{"formula": "HfO2 (amorphous, bare surface)", "case": "tetrakis(tert-butoxo)hafnium adsorbed, supercell area of 1.19 nm²", "xc": "optB88-vdW//r²SCAN+rVV10", "remark": "not checked against measurements; crowded by its periodic images; one patch of a glass that a learned potential made", "molecular adsorption energy (negative if bound) [eV]": -3.67}
{"formula": "OH-terminated amorphous SiO2 (4.1 OH nm⁻²)", "case": "(1,3-cyclohexadiene)(methylcyclopentadienyl)iridium adsorbed on a full inhibitor layer of (dimethylamino)trimethylsilane (bound by SiMe3(NMe2) + H* → SiC3H9* + C2H7N; 2.8 per nm²), less one molecule per cell,, supercell area of 1.45 nm²", "xc": "optB88-vdW//r²SCAN+rVV10", "remark": "not checked against measurements; one patch of a glass that a learned potential made; the slab has a lower form", "molecular adsorption energy (negative if bound) [eV]": -0.94}
{"formula": "bare Cu(111)", "case": "H2 adsorbed on a full inhibitor layer of butyl(dimethylamino)dimethylsilane (bound by SiMe2(nBu)(NMe2) → SiC8H20N* + ½ H2; 1.3 per nm²), 1.48 nm² cell", "xc": "r²SCAN+rVV10", "remark": "this method missed its lab check on layers' densities and losses", "molecular adsorption energy (negative if bound) [eV]": -0.09}
{"formula": "clean TiN(100)", "case": "RuO4 adsorbed on a full inhibitor layer of methanethiol (bound by MeSH → CH3S* + ½ H2; 6.2 per nm²), supercell area of 1.78 nm²", "xc": "rev-vdW-DF2//r²SCAN+rVV10", "remark": "not checked against measurements", "molecular adsorption energy (negative if bound) [eV]": -1.45}
{"formula": "bare tungsten(110)", "case": "dimethylbis(methylcyclopentadienyl)hafnium adsorbed on a full inhibitor layer of (dimethylamino)trimethylsilane (bound by SiMe3(NMe2) → SiC5H14N* + ½ H2; 2.0 per nm²), less one molecule per cell,, supercell area of 1.48 nm²", "xc": "r²SCAN+rVV10", "remark": "not checked against measurements", "molecular adsorption energy (negative if bound) [eV]": -1.92}
{"formula": "hydroxylated hexagonal La2O3(0001), with 10.0 OH per nm²", "case": "tetrakis(dimethylamido)hafnium adsorbed on a full inhibitor layer of aniline (bound by aniline + OH* → C6H6N* + H2O; 3.3 per nm²), 1.20 nm² cell", "xc": "HSE06-D3(BJ)//r²SCAN+rVV10", "remark": "not checked against measurements; the slab has a lower form; the surface has many forms, and lower ones may exist", "molecular adsorption energy (negative if bound) [eV]": -0.85}
{"formula": "bare ruthenium(0001)", "case": "HfCl4 adsorbed on a full inhibitor layer of 1-hexene (bound by BuCHCH2 → C6H11* + ½ H2; 4.4 per nm²), less one molecule per cell,, supercell area of 1.57 nm²", "xc": "optB88-vdW//r²SCAN+rVV10", "remark": "not checked against measurements; it binds more strongly between the inhibitors", "molecular adsorption energy (negative if bound) [eV]": -0.91}
{"formula": "amorphous Si3N4 with 4.3 NH2 and 4.3 NH per nm², carrying the product of N-H* + Ru(acac)2(CO)2 → N-Ru(acac)(CO)2* + Hacac", "case": "H2 adsorbed, supercell area of 2.33 nm²", "xc": "optB88-vdW//r²SCAN+rVV10", "remark": "not checked against measurements; one patch of a glass that a learned potential made; the precursor's own reaction is doubtful; the slab has a lower form", "molecular adsorption energy (negative if bound) [eV]": -0.34}